Relaxed structures from a DFT study of Ca on Al's site next to Ca on Al's site in AlN (P63mc)

They can include metastable forms and reference structures, such as a clean host or a free molecule. Learned potentials proposed many of the starting structures, and made any amorphous part.

A periodic cell (Al148Ca2N150, charge +1, net moment 3 μB), relaxed in DD-r2SCAN (23.6% exact exchange):
300
Lattice="15.468 0 0 -7.734 13.3956 0 0 0 14.8518" pbc="T T T"
Al 3.094 1.786 -0.001
Al 9.28 1.79 0.003
Al 12.375 1.788 -0.001
Al 10.825 4.463 -0.001
Al 1.558 9.825 0.044
Al 4.648 9.825 0
Al -6.185 12.507 0
Al -3.101 12.51 0.002
Al 6.198 12.511 -0.001
N 0.006 1.787 1.887
N 3.094 1.785 1.889
N 6.181 1.789 1.882
N 9.282 1.787 1.893
N 12.38 1.789 1.886
N 4.642 4.45 1.876
N -1.55 4.451 1.884
N 1.549 4.453 1.886
N 7.735 4.463 1.887
N 10.827 4.463 1.89
N -3.098 7.14 1.889
N -0.015 7.099 1.851
N 3.1 7.124 1.887
N 6.197 7.135 1.878
N 9.282 7.143 1.888
N -4.649 9.829 1.882
N -1.589 9.837 1.857
N 4.664 9.831 1.897
N 7.754 9.834 1.874
N -6.182 12.507 1.89
N -3.098 12.507 1.894
N -0.025 12.52 1.871
N 3.112 12.526 1.864
N 6.205 12.514 1.885
N 1.541 9.811 2.02
Al -0.077 8.883 2.31
Al 1.543 6.236 2.449
Al 6.228 8.92 2.437
Al 4.65 11.637 2.439
Al 1.55 0.896 2.471
Al 4.64 0.899 2.472
Al 7.725 0.909 2.473
Al 10.834 0.908 2.479
Al 13.927 0.903 2.468
Al 0.001 3.568 2.469
Al 3.098 3.568 2.471
Al 6.189 3.57 2.47
Al 9.28 3.573 2.475
Al 12.371 3.568 2.471
Al -1.564 6.226 2.459
Al 4.66 6.227 2.457
Al 7.74 6.244 2.473
Al 10.821 6.245 2.473
Al -3.121 8.926 2.455
Al 3.165 8.886 2.501
Al 9.284 8.928 2.464
Al -4.642 11.613 2.471
Al -1.552 11.618 2.462
Al 7.744 11.614 2.467
Al 1.548 11.698 2.456
N -0.404 8.698 4.22
N 1.53 6.247 4.34
N 4.696 6.188 4.333
N -3.151 8.914 4.35
N 6.285 8.915 4.319
N 4.654 11.649 4.329
N 1.547 11.887 4.29
N 1.551 0.896 4.363
N 4.639 0.897 4.365
N 10.855 0.945 4.371
N 13.932 0.909 4.361
N 7.708 0.952 4.36
N -0.001 3.572 4.362
N 3.096 3.57 4.365
N 6.194 3.569 4.357
N 9.282 3.579 4.365
N 12.371 3.574 4.363
N -1.587 6.208 4.357
N 7.746 6.244 4.364
N 10.82 6.244 4.365
N 3.334 8.803 4.394
N 9.294 8.923 4.355
N -4.635 11.611 4.367
N -1.536 11.606 4.368
N 7.745 11.615 4.363
Ca 1.416 9.785 4.715
Al 4.771 9.85 4.786
Al 0.01 1.789 4.947
Al 9.281 1.798 4.942
Al 7.734 4.461 4.945
Al 10.824 4.462 4.948
Al 3.153 7.032 4.928
Al 6.198 7.135 4.926
Al 9.28 7.14 4.946
Al -4.669 9.83 4.949
Al 7.776 9.829 4.935
Al -6.18 12.512 4.948
Al 6.206 12.526 4.931
Al -0.007 12.584 4.942
Al 3.107 12.56 4.933
Al 3.093 1.786 4.951
Al 6.175 1.806 4.954
Al 12.39 1.803 4.952
Al -1.558 4.431 4.953
Al 1.551 4.447 4.952
Al 4.658 4.437 4.954
Al -0.041 6.999 4.982
Al -3.116 7.129 4.95
Al -1.701 9.858 4.977
Al -3.097 12.518 4.951
N 5.022 10.045 6.701
N 0.006 1.785 6.838
N 3.094 1.779 6.84
N 6.18 1.789 6.845
N 9.28 1.788 6.843
N 12.381 1.79 6.848
N 1.522 4.421 6.84
N 4.663 4.414 6.843
N -1.552 4.458 6.844
N 7.735 4.461 6.841
N 10.828 4.464 6.841
N 3.092 6.889 6.765
N -3.097 7.142 6.845
N 6.178 7.148 6.835
N 9.279 7.145 6.842
N -4.643 9.828 6.84
N -1.603 9.828 6.843
N 7.786 9.836 6.833
N -6.177 12.509 6.839
N -3.094 12.504 6.842
N 6.223 12.542 6.83
N -0.035 12.553 6.84
N -0.007 7.138 6.853
N 3.097 12.502 6.852
N 1.207 10.007 6.97
Ca 3.158 8.993 7.249
Al 1.551 0.896 7.427
Al 4.638 0.897 7.429
Al 7.719 0.93 7.437
Al 10.829 0.919 7.432
Al 13.937 0.923 7.434
Al -0.008 3.557 7.435
Al 3.094 3.563 7.423
Al 6.196 3.56 7.437
Al 9.281 3.576 7.426
Al 12.368 3.574 7.433
Al -1.565 6.23 7.445
Al 1.55 6.194 7.44
Al 4.643 6.188 7.428
Al 7.735 6.239 7.423
Al 10.82 6.243 7.428
Al -3.133 8.92 7.447
Al 9.306 8.924 7.435
Al -4.639 11.616 7.428
Al -1.554 11.625 7.443
Al 7.755 11.622 7.428
Al -0.148 8.884 7.528
Al 6.323 8.893 7.461
Al 4.684 11.747 7.47
Al 1.499 11.756 7.505
N 1.546 0.893 9.317
N 4.64 0.892 9.318
N 7.731 0.899 9.326
N 10.828 0.894 9.322
N 13.922 0.894 9.32
N -0.005 3.568 9.323
N 3.091 3.571 9.316
N 6.189 3.572 9.325
N 9.28 3.574 9.315
N 12.371 3.573 9.32
N -1.551 6.248 9.329
N 1.539 6.248 9.333
N 4.637 6.25 9.322
N 7.728 6.254 9.313
N 10.824 6.251 9.316
N -3.101 8.93 9.329
N 6.184 8.934 9.323
N 9.278 8.93 9.32
N -4.641 11.609 9.317
N -1.545 11.606 9.332
N 4.642 11.616 9.332
N 7.734 11.61 9.317
N -0.028 8.915 9.38
N 1.544 11.637 9.368
N 3.085 8.95 9.49
Al 0.003 1.786 9.909
Al 3.093 1.787 9.902
Al 6.182 1.79 9.91
Al 9.279 1.792 9.907
Al 12.375 1.789 9.907
Al -1.55 4.458 9.91
Al 1.546 4.459 9.908
Al 4.637 4.463 9.906
Al 7.733 4.466 9.904
Al 10.824 4.465 9.905
Al -3.101 7.139 9.911
Al -0.002 7.126 9.943
Al 6.179 7.137 9.912
Al 9.276 7.141 9.903
Al 3.089 7.151 9.93
Al -4.648 9.827 9.911
Al -1.566 9.828 9.946
Al 7.737 9.829 9.916
Al -6.185 12.506 9.904
Al -3.099 12.507 9.906
Al -0.013 12.518 9.938
Al 3.096 12.514 9.942
Al 6.198 12.51 9.92
Al 1.536 9.831 9.958
Al 4.636 9.827 9.961
N 0 1.785 11.794
N 3.092 1.785 11.79
N 6.184 1.786 11.795
N 9.28 1.789 11.793
N 12.374 1.786 11.793
N -1.55 4.461 11.795
N 1.544 4.459 11.795
N 4.64 4.463 11.794
N 7.734 4.466 11.791
N 10.825 4.465 11.792
N -3.1 7.142 11.795
N -0.003 7.142 11.829
N 3.092 7.131 11.826
N 6.186 7.146 11.799
N 9.279 7.144 11.79
N -4.645 9.826 11.795
N -1.556 9.824 11.827
N 1.523 9.836 11.846
N 4.656 9.835 11.84
N 7.735 9.825 11.798
N -6.187 12.504 11.791
N -3.098 12.505 11.792
N -0.005 12.509 11.819
N 3.095 12.503 11.823
N 6.19 12.507 11.8
Al 1.548 0.894 12.378
Al 4.637 0.895 12.378
Al 7.732 0.904 12.384
Al 10.827 0.903 12.383
Al 13.922 0.898 12.381
Al -0.001 3.569 12.378
Al 3.093 3.569 12.376
Al 6.187 3.573 12.375
Al 9.279 3.574 12.379
Al 12.37 3.571 12.378
Al -1.558 6.243 12.38
Al 1.551 6.239 12.389
Al 4.641 6.245 12.385
Al 7.734 6.249 12.377
Al 10.821 6.247 12.378
Al -3.108 8.925 12.382
Al -0.006 8.931 12.414
Al 3.088 8.932 12.375
Al 6.194 8.929 12.396
Al 9.28 8.927 12.377
Al -4.643 11.612 12.379
Al -1.557 11.619 12.387
Al 1.541 11.614 12.412
Al 4.649 11.617 12.403
Al 7.738 11.613 12.381
N 1.548 0.894 14.266
N 4.639 0.894 14.266
N 7.734 0.901 14.267
N 10.827 0.903 14.265
N 13.922 0.897 14.267
N -0.001 3.57 14.266
N 3.094 3.568 14.263
N 6.19 3.572 14.262
N 9.28 3.572 14.267
N 12.37 3.571 14.265
N -1.561 6.241 14.263
N 1.55 6.24 14.273
N 4.645 6.247 14.272
N 7.737 6.248 14.263
N 10.823 6.248 14.267
N -3.108 8.923 14.265
N -0.001 8.931 14.323
N 3.09 8.934 14.293
N 6.194 8.928 14.28
N 9.281 8.927 14.262
N -4.641 11.611 14.267
N -1.556 11.618 14.266
N 1.545 11.607 14.308
N 4.648 11.615 14.284
N 7.739 11.613 14.265
Al 0.002 1.786 14.85
Al 6.185 1.79 14.848
Al -1.551 4.455 14.847
Al 1.549 4.453 14.849
Al 4.642 4.457 14.844
Al 7.734 4.463 14.849
Al -3.102 7.138 14.848
Al -0.007 7.113 14.823
Al 3.098 7.137 14.847
Al 6.193 7.136 14.846
Al 9.279 7.142 14.849
Al -4.649 9.826 14.846
Al -1.576 9.836 14.826
Al 7.743 9.828 14.844
Al -0.013 12.515 14.847
Al 3.102 12.518 14.844

A periodic cell (Al148Ca2N150, net moment 2 μB), relaxed in DD-r2SCAN (23.6% exact exchange):
300
Lattice="15.468 0 0 -7.734 13.3956 0 0 0 14.8518" pbc="T T T"
Al 3.093 1.786 0
Al 9.282 1.789 0.003
Al 10.825 4.463 0
Al 1.562 9.825 0.037
Al -6.189 12.504 0
Al -3.102 12.51 0.003
N 0.004 1.785 1.887
N 3.093 1.784 1.889
N 6.181 1.79 1.882
N 9.283 1.787 1.893
N 12.381 1.79 1.884
N 4.642 4.449 1.874
N -1.55 4.452 1.884
N 1.548 4.451 1.886
N 7.736 4.464 1.887
N 10.828 4.464 1.89
N -3.098 7.141 1.89
N -0.015 7.1 1.851
N 3.1 7.121 1.873
N 6.196 7.14 1.876
N 9.282 7.144 1.887
N -4.652 9.829 1.882
N -1.591 9.838 1.857
N 4.664 9.831 1.871
N 7.748 9.832 1.874
N -6.185 12.506 1.89
N -3.1 12.507 1.895
N -0.028 12.523 1.867
N 3.117 12.526 1.858
N 6.201 12.51 1.883
N 1.542 9.814 2.007
Al -0.073 8.887 2.306
Al 1.547 6.238 2.448
Al 1.552 11.703 2.447
Al 1.548 0.894 2.473
Al 4.64 0.899 2.473
Al 7.726 0.91 2.475
Al 10.837 0.904 2.481
Al 13.925 0.895 2.472
Al 0.001 3.565 2.471
Al 3.099 3.569 2.473
Al 6.189 3.572 2.472
Al 9.279 3.573 2.477
Al 12.372 3.567 2.473
Al -1.562 6.227 2.461
Al 4.66 6.231 2.456
Al 7.736 6.248 2.475
Al 10.82 6.247 2.475
Al -3.123 8.928 2.457
Al 3.178 8.886 2.496
Al 6.213 8.927 2.457
Al 9.276 8.93 2.469
Al -4.645 11.612 2.474
Al -1.552 11.619 2.463
Al 4.649 11.621 2.456
Al 7.737 11.61 2.474
N -0.399 8.703 4.219
N 1.53 6.244 4.335
N 4.699 6.185 4.328
N 6.275 8.916 4.327
N 4.649 11.639 4.335
N 1.547 11.903 4.275
N 1.55 0.895 4.364
N 4.639 0.897 4.367
N 10.856 0.948 4.37
N 13.931 0.905 4.361
N 7.708 0.955 4.361
N -0.001 3.57 4.362
N 3.097 3.568 4.366
N 6.195 3.569 4.358
N 9.283 3.58 4.366
N 12.372 3.576 4.363
N -1.584 6.21 4.359
N 7.747 6.244 4.363
N 10.821 6.245 4.365
N 3.338 8.794 4.361
N -3.151 8.916 4.351
N 9.29 8.925 4.356
N -4.636 11.611 4.368
N -1.537 11.608 4.368
N 7.743 11.613 4.366
Ca 1.437 9.793 4.682
Al 9.284 1.797 4.945
Al 7.735 4.465 4.949
Al 10.825 4.462 4.949
Al 3.159 7.043 4.925
Al 6.197 7.143 4.936
Al 9.278 7.143 4.949
Al 4.759 9.839 4.919
Al 6.195 12.514 4.95
Al -0.004 12.584 4.942
Al 3.112 12.555 4.938
Al 0.006 1.784 4.951
Al 3.092 1.785 4.953
Al 6.176 1.808 4.956
Al 12.392 1.8 4.955
Al -1.556 4.432 4.954
Al 1.552 4.448 4.952
Al 4.659 4.442 4.958
Al -0.035 7.003 4.98
Al -3.115 7.131 4.952
Al -4.674 9.829 4.954
Al 7.761 9.826 4.956
Al -1.697 9.859 4.979
Al -6.186 12.509 4.953
Al -3.099 12.518 4.953
N 4.891 9.97 6.75
N 0.005 1.788 6.841
N 3.094 1.779 6.842
N 6.181 1.791 6.847
N 9.284 1.789 6.845
N 12.383 1.797 6.848
N 1.519 4.414 6.84
N 4.667 4.414 6.846
N -1.55 4.46 6.846
N 7.739 4.463 6.843
N 10.83 4.465 6.842
N 3.091 6.868 6.754
N -3.094 7.142 6.847
N 6.188 7.146 6.836
N 9.287 7.143 6.843
N -4.642 9.827 6.843
N -1.615 9.83 6.846
N 7.798 9.829 6.844
N -6.177 12.509 6.841
N -3.096 12.506 6.844
N -0.038 12.557 6.841
N 6.225 12.558 6.839
N -0.003 7.139 6.854
N 1.137 10.043 6.921
N 3.1 12.506 6.851
Ca 3.034 8.981 7.29
Al 1.548 0.895 7.427
Al 4.638 0.898 7.429
Al 7.722 0.933 7.437
Al 10.84 0.907 7.43
Al 13.935 0.914 7.434
Al -0.009 3.554 7.436
Al 3.097 3.565 7.422
Al 6.199 3.565 7.437
Al 9.283 3.577 7.426
Al 12.37 3.573 7.434
Al -1.561 6.231 7.446
Al 1.556 6.185 7.436
Al 4.649 6.204 7.42
Al 10.821 6.244 7.429
Al 7.731 6.253 7.422
Al -3.139 8.92 7.449
Al 9.294 8.925 7.437
Al 6.237 8.952 7.418
Al -4.643 11.614 7.428
Al -1.554 11.627 7.443
Al 4.7 11.647 7.421
Al 7.742 11.615 7.42
Al -0.16 8.887 7.525
Al 1.509 11.762 7.495
N 1.547 0.894 9.318
N 4.641 0.893 9.319
N 7.732 0.9 9.326
N 10.83 0.898 9.323
N 13.924 0.901 9.324
N -0.005 3.569 9.325
N 3.093 3.571 9.317
N 6.191 3.572 9.326
N 9.282 3.575 9.317
N 12.372 3.575 9.321
N -1.549 6.249 9.33
N 1.539 6.246 9.332
N 4.638 6.25 9.321
N 7.733 6.252 9.315
N 10.827 6.25 9.318
N -3.101 8.929 9.333
N 6.189 8.934 9.32
N 9.285 8.928 9.325
N -4.639 11.609 9.319
N -1.545 11.607 9.334
N 4.645 11.619 9.324
N 7.737 11.612 9.315
N -0.032 8.915 9.38
N 1.544 11.637 9.364
N 3.072 8.943 9.535
Al 0.002 1.785 9.908
Al 3.093 1.787 9.901
Al 6.183 1.791 9.909
Al 9.283 1.791 9.905
Al 12.377 1.789 9.905
Al -1.549 4.458 9.91
Al 1.547 4.458 9.907
Al 4.64 4.467 9.901
Al 7.735 4.469 9.902
Al 10.825 4.465 9.905
Al -3.1 7.14 9.912
Al 0.001 7.127 9.941
Al 3.093 7.148 9.937
Al 6.182 7.149 9.896
Al 9.277 7.143 9.902
Al -4.65 9.827 9.912
Al -1.567 9.828 9.946
Al 4.639 9.827 9.934
Al 7.732 9.825 9.9
Al -6.188 12.504 9.9
Al -3.099 12.507 9.906
Al -0.008 12.518 9.934
Al 3.108 12.509 9.925
Al 6.192 12.506 9.903
Al 1.53 9.835 9.967
N 0.002 1.785 11.796
N 3.093 1.785 11.791
N 6.184 1.787 11.795
N 9.281 1.79 11.792
N 12.375 1.788 11.793
N -1.549 4.462 11.796
N 1.544 4.457 11.795
N 4.641 4.46 11.792
N 7.736 4.466 11.791
N 10.826 4.465 11.793
N -3.099 7.142 11.797
N -0.003 7.142 11.829
N 3.092 7.122 11.832
N 6.188 7.144 11.791
N 9.281 7.143 11.791
N -4.644 9.827 11.797
N -1.558 9.824 11.828
N 4.659 9.837 11.83
N 7.738 9.826 11.791
N -6.186 12.505 11.79
N -3.098 12.505 11.793
N -0.005 12.511 11.817
N 3.094 12.505 11.815
N 6.193 12.509 11.792
N 1.514 9.841 11.852
Al 1.548 0.893 12.377
Al 4.638 0.896 12.378
Al 7.733 0.905 12.382
Al 10.828 0.9 12.378
Al 13.923 0.895 12.376
Al -0.001 3.568 12.378
Al 3.095 3.569 12.374
Al 6.188 3.574 12.373
Al 9.279 3.574 12.378
Al 12.371 3.57 12.378
Al -1.557 6.243 12.381
Al 1.551 6.237 12.389
Al 4.646 6.245 12.381
Al 10.821 6.248 12.379
Al 7.732 6.251 12.373
Al -3.109 8.925 12.383
Al -0.008 8.932 12.416
Al 3.091 8.933 12.352
Al 6.194 8.93 12.38
Al 9.277 8.929 12.373
Al -4.644 11.613 12.378
Al -1.556 11.62 12.385
Al 1.543 11.618 12.409
Al 4.651 11.616 12.387
Al 7.736 11.611 12.373
N 1.548 0.893 14.266
N 4.639 0.894 14.267
N 7.734 0.903 14.266
N 10.827 0.904 14.261
N 13.922 0.896 14.265
N -0.002 3.569 14.267
N 3.094 3.567 14.262
N 6.19 3.572 14.261
N 9.28 3.573 14.267
N 12.37 3.571 14.265
N -1.562 6.241 14.264
N 1.547 6.238 14.272
N 4.649 6.245 14.268
N 7.737 6.248 14.261
N 10.823 6.248 14.268
N -3.108 8.924 14.266
N -0.004 8.931 14.323
N 3.089 8.934 14.276
N 6.196 8.927 14.266
N 9.28 8.927 14.261
N -4.642 11.612 14.267
N -1.557 11.619 14.265
N 1.545 11.61 14.305
N 4.649 11.617 14.269
N 7.738 11.612 14.261
Al 6.185 1.791 14.849
Al 12.376 1.786 14.85
Al -1.551 4.455 14.848
Al 4.643 4.459 14.844
Al 7.734 4.465 14.849
Al -3.103 7.138 14.849
Al -0.006 7.113 14.823
Al 3.099 7.139 14.837
Al 6.193 7.142 14.845
Al 9.277 7.143 14.849
Al -4.652 9.826 14.847
Al -1.576 9.837 14.827
Al 4.649 9.826 14.837
Al 7.737 9.827 14.843
Al -0.012 12.516 14.844
Al 3.107 12.516 14.84
Al 6.195 12.506 14.85
Al 0.001 1.784 14.85
Al 1.549 4.453 14.85

A periodic cell (Al148Ca2N150, charge -1, net moment 1 μB), relaxed in DD-r2SCAN (23.6% exact exchange):
300
Lattice="15.468 0 0 -7.734 13.3956 0 0 0 14.8518" pbc="T T T"
Al 0 1.786 -0.001
Al 3.093 1.786 0.001
Al 9.281 1.789 0.004
Al 12.375 1.789 0
Al -1.549 4.463 0
Al 1.546 4.458 0
Al 7.733 4.465 -0.001
Al 10.827 4.465 0.002
Al -3.097 7.142 0.004
Al 9.28 7.144 -0.001
Al -6.188 12.503 0.001
Al -3.099 12.505 0.005
Al 6.193 12.506 0
Al 1.553 9.819 0.051
N 0.002 1.784 1.886
N 3.092 1.783 1.89
N 6.179 1.789 1.882
N 9.281 1.788 1.893
N 12.38 1.792 1.885
N 1.547 4.45 1.884
N 4.641 4.447 1.873
N -1.549 4.456 1.885
N 7.735 4.464 1.887
N 10.827 4.465 1.891
N -3.096 7.142 1.893
N -0.011 7.11 1.856
N 3.101 7.116 1.867
N 6.197 7.138 1.875
N 9.282 7.144 1.887
N -4.648 9.828 1.882
N -1.58 9.838 1.863
N 4.668 9.831 1.867
N 7.75 9.831 1.873
N -6.186 12.505 1.89
N -3.101 12.506 1.893
N -0.03 12.524 1.863
N 3.117 12.528 1.856
N 6.2 12.509 1.884
N 1.553 9.819 1.991
Al -0.07 8.889 2.449
Al 1.548 11.69 2.449
Al 1.546 0.893 2.474
Al 4.639 0.895 2.476
Al 7.726 0.905 2.477
Al 10.835 0.903 2.481
Al 13.923 0.895 2.473
Al -0.002 3.568 2.473
Al 3.095 3.569 2.475
Al 6.187 3.57 2.473
Al 9.28 3.574 2.479
Al 12.375 3.571 2.477
Al -1.553 6.239 2.481
Al 1.54 6.243 2.454
Al 4.656 6.231 2.457
Al 7.737 6.249 2.477
Al 10.825 6.25 2.479
Al -3.108 8.931 2.477
Al 3.168 8.887 2.493
Al 6.212 8.926 2.457
Al 9.282 8.931 2.473
Al -4.643 11.609 2.476
Al -1.55 11.611 2.472
Al 4.644 11.618 2.454
Al 7.736 11.609 2.475
N 1.524 6.235 4.335
N 4.703 6.173 4.326
N -0.287 8.767 4.266
N 3.378 8.766 4.343
N 6.286 8.914 4.326
N 4.643 11.637 4.335
N 1.544 11.939 4.266
N 1.546 0.893 4.365
N 4.634 0.894 4.369
N 13.928 0.902 4.362
N 7.702 0.961 4.361
N 10.859 0.958 4.369
N -0.005 3.561 4.362
N 3.092 3.565 4.368
N 6.194 3.567 4.359
N 9.282 3.581 4.367
N 12.372 3.573 4.366
N -1.588 6.191 4.369
N 7.747 6.243 4.365
N 10.82 6.245 4.367
N -3.169 8.923 4.361
N 9.288 8.927 4.359
N -4.645 11.613 4.369
N -1.547 11.609 4.37
N 7.739 11.613 4.368
Ca 1.528 9.834 4.774
Al 9.28 1.796 4.943
Al 1.54 4.457 4.95
Al 7.733 4.464 4.948
Al 10.828 4.465 4.948
Al 3.15 7.03 4.912
Al -3.103 7.139 4.943
Al -0.051 7.098 4.934
Al 6.193 7.141 4.932
Al 9.28 7.145 4.948
Al -1.622 9.797 4.933
Al 4.768 9.831 4.912
Al 6.19 12.511 4.95
Al -0.016 12.58 4.933
Al 3.108 12.569 4.934
Al 0.003 1.783 4.952
Al 3.088 1.783 4.953
Al 6.17 1.805 4.955
Al 12.393 1.805 4.955
Al -1.554 4.439 4.955
Al 4.655 4.436 4.957
Al -4.666 9.828 4.955
Al 7.766 9.825 4.957
Al -6.188 12.508 4.953
Al -3.096 12.503 4.952
N 3.091 6.847 6.744
N 4.896 9.974 6.744
N 0.003 1.784 6.843
N 3.091 1.776 6.843
N 6.177 1.79 6.847
N 9.282 1.791 6.845
N 1.516 4.406 6.84
N 4.666 4.406 6.846
N 7.737 4.463 6.844
N 10.828 4.464 6.843
N -3.098 7.14 6.846
N 6.184 7.146 6.836
N 9.283 7.142 6.844
N -4.65 9.829 6.847
N -1.618 9.827 6.837
N 7.797 9.829 6.846
N -6.181 12.509 6.843
N -3.1 12.505 6.845
N -0.039 12.562 6.837
N 6.222 12.558 6.84
N 12.382 1.797 6.85
N -1.553 4.452 6.85
N -0.007 7.134 6.851
N 3.099 12.513 6.851
N 1.171 10.04 7.003
Ca 3.064 8.947 7.302
Al 1.546 0.893 7.427
Al 4.636 0.894 7.427
Al 7.719 0.93 7.432
Al 10.838 0.91 7.429
Al 13.932 0.913 7.434
Al -0.013 3.552 7.434
Al 3.092 3.564 7.419
Al 6.198 3.562 7.436
Al 9.282 3.577 7.425
Al 12.369 3.575 7.434
Al -1.557 6.233 7.429
Al 1.541 6.185 7.418
Al 4.646 6.194 7.414
Al 10.823 6.246 7.425
Al 7.729 6.254 7.42
Al -3.134 8.924 7.432
Al 9.295 8.925 7.436
Al 6.239 8.953 7.414
Al -4.643 11.612 7.427
Al -1.554 11.613 7.425
Al 4.694 11.647 7.418
Al 7.74 11.614 7.419
Al -0.164 8.885 7.504
Al 1.504 11.773 7.504
N 1.545 0.893 9.319
N 4.639 0.893 9.319
N 7.73 0.902 9.325
N 10.829 0.9 9.323
N 13.922 0.9 9.326
N -0.007 3.567 9.326
N 3.092 3.569 9.316
N 6.19 3.572 9.326
N 9.28 3.575 9.317
N 12.369 3.574 9.323
N -1.553 6.246 9.324
N 1.54 6.244 9.324
N 4.636 6.248 9.319
N 10.824 6.25 9.317
N 7.731 6.252 9.314
N -3.104 8.928 9.325
N 6.187 8.935 9.319
N 9.282 8.927 9.326
N -4.642 11.609 9.319
N -1.546 11.608 9.325
N 4.643 11.619 9.324
N 7.735 11.612 9.316
N -0.033 8.913 9.372
N 1.545 11.646 9.372
N 3.074 8.941 9.542
Al 0.001 1.785 9.909
Al 3.092 1.786 9.9
Al 6.182 1.791 9.907
Al 9.28 1.791 9.904
Al 12.376 1.79 9.906
Al -1.55 4.461 9.906
Al 1.545 4.46 9.902
Al 4.638 4.466 9.9
Al 7.733 4.469 9.901
Al 10.824 4.467 9.904
Al -3.099 7.141 9.904
Al -0.001 7.127 9.927
Al 3.087 7.144 9.936
Al 6.179 7.149 9.894
Al 9.276 7.142 9.901
Al -4.648 9.825 9.907
Al -1.567 9.826 9.932
Al 4.637 9.828 9.936
Al 7.731 9.824 9.9
Al -6.189 12.503 9.9
Al -3.097 12.504 9.901
Al -0.013 12.518 9.932
Al 3.107 12.512 9.927
Al 6.19 12.506 9.902
Al 1.526 9.835 9.957
N 0.001 1.785 11.796
N 3.092 1.784 11.79
N 6.183 1.787 11.794
N 9.279 1.79 11.792
N 12.374 1.789 11.794
N -1.55 4.463 11.794
N 1.543 4.457 11.792
N 4.64 4.46 11.791
N 7.735 4.466 11.791
N 10.825 4.466 11.793
N -3.099 7.143 11.792
N -0.004 7.141 11.816
N 3.09 7.12 11.83
N 6.186 7.144 11.789
N 9.28 7.143 11.791
N -4.644 9.826 11.794
N -1.559 9.825 11.815
N 1.513 9.842 11.842
N 4.66 9.838 11.83
N 7.738 9.826 11.791
N -6.187 12.504 11.79
N -3.098 12.505 11.79
N -0.008 12.512 11.815
N 3.094 12.507 11.816
N 6.192 12.509 11.792
Al 3.086 8.934 12.35
Al 1.547 0.892 12.377
Al 4.637 0.894 12.377
Al 7.731 0.904 12.382
Al 10.827 0.901 12.38
Al 13.922 0.895 12.377
Al -0.002 3.57 12.377
Al 3.092 3.57 12.373
Al 6.187 3.573 12.373
Al 9.279 3.575 12.379
Al 12.372 3.573 12.379
Al -1.554 6.247 12.38
Al 1.545 6.239 12.389
Al 4.643 6.245 12.381
Al 7.732 6.252 12.373
Al 10.824 6.251 12.379
Al -3.105 8.927 12.382
Al -0.009 8.932 12.407
Al 6.193 8.93 12.381
Al 9.279 8.929 12.373
Al -4.643 11.611 12.377
Al -1.556 11.615 12.384
Al 1.541 11.616 12.407
Al 4.649 11.616 12.389
Al 7.735 11.611 12.373
N 1.547 0.892 14.266
N 4.638 0.893 14.265
N 7.733 0.903 14.264
N 10.826 0.905 14.262
N 13.921 0.896 14.265
N -0.003 3.57 14.265
N 3.092 3.567 14.261
N 6.189 3.571 14.26
N 9.281 3.574 14.268
N 12.371 3.573 14.265
N -1.558 6.245 14.262
N 1.543 6.24 14.268
N 4.648 6.244 14.265
N 7.738 6.248 14.261
N 10.826 6.25 14.268
N -3.103 8.925 14.264
N -0.002 8.932 14.299
N 3.087 8.933 14.27
N 6.197 8.926 14.265
N 9.282 8.928 14.26
N -4.642 11.611 14.265
N -1.557 11.615 14.262
N 1.544 11.61 14.299
N 4.648 11.618 14.268
N 7.737 11.612 14.261
Al 4.64 4.459 14.845
Al -0.006 7.13 14.841
Al 3.095 7.14 14.837
Al 6.192 7.141 14.846
Al -1.562 9.829 14.845
Al 4.645 9.824 14.837
Al 7.739 9.826 14.845
Al -0.013 12.512 14.845
Al 3.103 12.514 14.841
Al 6.184 1.789 14.85
Al -4.645 9.824 14.85
